Calculations on the reaction WF5* + H2 → WHF4* + HF on Cu2O(100) with 5.6 bridging OH per nm² (a model of copper's native oxide), carrying the product of O-H* + WF6 → O-WF5* + HF (1.43 nm² cell) with r²SCAN+rVV10 yield a H-F distance at the transition state (a bond that the reaction forms) of 1.10 Å, a W-H distance at the transition state (a bond that the reaction forms) of 1.84 Å, a H-H distance at the transition state (a bond that the reaction breaks) of 1.06 Å, a W-F distance at the transition state (a bond that the reaction breaks) of 2.29 Å, a lower bound on the transition state's imaginary frequency of 386 cm-1 and a zero-point correction to the transition-state energy (relative to the separated reactants) of 0.13 eV.